Zr5Pt2In4 (Pnma), (2 1 1) facet; r²SCAN; surface energy σ: 1.54 J/m2